[r²SCAN] MgSc in Pm-3m, keeping the MgAg lattice: density of states within about 0.2 eV of the Fermi level = 1.011 states/eV per atom, mean Fermi velocity = 3.595 10⁵ m/s
[r2SCAN+rVV10] Sr2SbNbO6 in P4/mmm: density of states within about 0.2 eV of the Fermi level = 0.156 states/eV per atom
[r²SCAN] Yb2RbTlS2Se2 in R3m (remark: doubtful): density of states within about 0.2 eV of the Fermi level = 1.523 states/eV per atom
[PW91] RbGaOSe in Pmm2: density of states within about 0.2 eV of the Fermi level = 0.208 states/eV per atom, mean Fermi velocity = 3.940 10⁵ m/s
[r²SCAN] CaPd2Ge2 in I4/mmm, biaxially strained by +3% in the (001) plane: density of states within about 0.2 eV of the Fermi level = 0.501 states/eV per atom, energy relative to the unstrained cell = 8.040 meV/atom, mean in-plane stress, positive in tension = 2.459 GPa
[GGA-PBEsol] SrCaRu2O6 in I-42m, +2% strain along [100], no Poisson relaxation: density of states within about 0.2 eV of the Fermi level = 0.825 states/eV per atom
[GGA-PBE] ZrVN2 in P4/mmm: density of states within about 0.2 eV of the Fermi level = 0.715 states/eV per atom, mean Fermi velocity = 4.012 10⁵ m/s, spin polarisation near the Fermi level = 40.97 %, largest spin moment on one atom = 0.980 μB
[LDA] InGaNSb in P3m1: density of states within about 0.2 eV of the Fermi level = 0.217 states/eV per atom
[LDA] MgZrRuSn in F-43m: density of states within about 0.2 eV of the Fermi level = 0.450 states/eV per atom, mean Fermi velocity = 3.488 10⁵ m/s
[vdW-DF-cx] rutile WO2 in P42/mnm: density of states within about 0.2 eV of the Fermi level = 0.297 states/eV per atom
[GGA-PBE] La2FeAlO6 in P4/mmm, at 5 GPa: density of states within about 0.2 eV of the Fermi level = 0.264 states/eV per atom, spin polarisation near the Fermi level = -57.07 %
[GGA-PBEsol] Ti2MoN3 in P-3m1: density of states within about 0.2 eV of the Fermi level = 0.507 states/eV per atom
[AM05] CoCuSi4 in R-3m: density of states within about 0.2 eV of the Fermi level = 0.274 states/eV per atom
[GGA-PBEsol] PbBi in P4/mmm, biaxially strained by -1% in the (110) plane: density of states within about 0.2 eV of the Fermi level = 0.513 states/eV per atom, mean Fermi velocity = 11.37 10⁵ m/s, mean in-plane stress, positive in tension = -0.379 GPa
[r²SCAN] TaNbN2 in Pmma, uniaxial strain ∥ [010]: +1%: density of states within about 0.2 eV of the Fermi level = 0.163 states/eV per atom, energy relative to the unstrained cell = 1.695 meV/atom, uniaxial stress, positive in tension = 5.185 GPa
[PBE+D3(BJ)] Cs2AuInI6 in P4/mmm: density of states within about 0.2 eV of the Fermi level = 0.125 states/eV per atom